Calculated properties

CaFeSi2O6 (space group P-1) by r2SCAN+U => calculated least direct gap 3.18 eV
AgCrO4 (space group Cmcm, #63) by DFT (r2SCAN) => states at the Fermi level per eV per atom of its element (Ag 4d) 0.15, states at the Fermi level per eV per atom of its element (Cr 3d) 0.038, states at the Fermi level per eV per atom of its element (O 2p) 0.051
NiIn3 (space group Cmcm) by DFT (r2SCAN) => electrons per atom (filled shells, Ni 3d) 8.9, band centre from the Fermi level (filled shells, Ni 3d) -1.84 eV, electrons per atom (filled shells, In 5s) 1.1, band centre from the Fermi level (filled shells, In 5s) -5.41 eV, electrons per atom (filled shells, In 5p) 2.0, band centre from the Fermi level (filled shells, In 5p) -3.77 eV
Ni5AuGa4 (space group P4/mmm, #123) by DFT (r2SCAN) => states at Fermi level with spin-orbit coupling 0.46 per eV per atom
Sc2BiN (space group P4/nmm, #129) by DFT (r2SCAN) => states at Fermi level with spin-orbit coupling 0.10 per eV per atom
Pd7Au5 (space group C2/m, #12) by DFT (r2SCAN) => interband ε2 (0.5 eV) 72, interband ε2 (0.75 eV) 53, interband ε2 (1 eV) 38, interband ε2 (1.25 eV) 30, interband ε2 (1.5 eV) 25, interband ε2 (2 eV) 18
FeNi3Cu4 (space group C2/m, #12) by DFT (r2SCAN) => mean Bader charge (Fe) 0.41 e, mean Bader charge (Ni) -0.12 e, mean Bader charge (Cu) -0.01 e
Y2O2(O2) (space group C2/m, #12) by DFT (r2SCAN) => elastic constant (C11) 194 GPa, elastic constant (C12) 157 GPa, elastic constant (C13) 102 GPa, elastic constant (C22) 236 GPa, elastic constant (C23) 119 GPa, elastic constant (C33) 220 GPa
Sc2Cu3Ga4 (space group Cmce, #64) by DFT (r2SCAN) => reflectance (450 nm) 46 %, reflectance (550 nm) 53 %, reflectance (633 nm) 62 %, reflectance (650 nm) 63 %
RhPt2Ga2 (space group P-3m1, #164) by DFT (r2SCAN) => mean Bader charge (Rh) -0.36 e, mean Bader charge (Pt) -0.66 e, mean Bader charge (Ga) 0.83 e
La8RuZn2 (space group C2/m, #12) by DFT (r2SCAN) => mean Bader charge (La) 0.64 e, mean Bader charge (Ru) -2.01 e, mean Bader charge (Zn) -1.55 e
Ca2MgIn2 (space group P4/mbm, #127) by DFT (r2SCAN) => reflectance (450 nm) 44 %, reflectance (550 nm) 56 %, reflectance (633 nm) 67 %, reflectance (650 nm) 69 %
HfSnS2 (space group R-3m) by DFT (r2SCAN) => field gradient Vzz (S) 4.05 ×10²¹ V/m², field gradient's asymmetry (S) 0.00, quadrupole coupling size (S) 6.79 MHz, highest NQR line (S) 3.40 MHz
nickel trifluoride (space group R-3, #148) by r2SCAN+U => hole mass (in the ab plane) 8.3 m_e, hole mass (along c) 6.0 m_e
WMnRhIr (space group Pmmm, #47) by DFT (r2SCAN) => elastic constant (C44) 203 GPa, elastic constant (C55) 171 GPa, elastic constant (C66) 159 GPa
K2CuSb (space group Cmcm, #63) by DFT (r2SCAN) => r2SCAN gap without the coupling 1.32 eV